Computed values

DFT-HSE06 predicts that MoO12Y6 (space group R-3, no. 148) has a cell volume per atom of 13.4 Å³/atom.